First-principles data

Within ωB97M-V//r²SCAN+rVV10, SiH3(NMe2) adsorbed on amorphous HfO2 with 6.7 OH per nm² (adsorbed as the whole molecule, 0.84 per square nanometre) (remark: not checked against measurements; one small patch, and a learned potential made the glass) is found to have an adsorption energy, defined as E(adsorbate/surface) − E(surface) − E(free adsorbate) of -1.17 eV.
Within r²SCAN ΔSCF on r²SCAN+rVV10 geometries, a C atom (bonded to 2 H, O and C) of intact adsorbed EtOH on Ru(0001)-(2×2) with 0.25 ML of O in hcp sites (coverage 0.99 × 10¹⁴ cm⁻²) (remark: not checked against measurements) is found to have a core-level C 1s binding-energy shift (relative to C bonded to 2 H, O and C in gaseous EtOH, after adding the adsorbate-free surface's work function) of -0.70 eV, an initial-state part of the C 1s shift (relative to C bonded to 2 H, O and C in gaseous EtOH, after adding the adsorbate-free surface's work function) of 1.47 eV and a final-state (screening) part of the C 1s shift (relative to C bonded to 2 H, O and C in gaseous EtOH, after adding the adsorbate-free surface's work function) of -2.17 eV.
The etch step (*N)2(*NH)SiBr + HF(g) → (*N)2SiBrF···*NH2 (HF adding across the Si-N back bond (to *NH)) on β-Si3N4(0001) slab capped with 6.0 NH2/nm² and 6.0 NH/nm² (periodic slab with a lateral area of 1.50 nm²) was studied in RPBE//r²SCAN+rVV10 (remark: not checked against measurements), where its ΔE_ads prior to reaction (< 0 when bound) equals -0.33 eV.
Within ωB97M-V//ωB97X-D3(BJ), the gas-phase dissociation ReO → Re + O (remark: not checked against measurements; a ground state's spin is unsure; lacks the spin-orbit correction) is found to have a BDE(0 K) of 4.77 eV.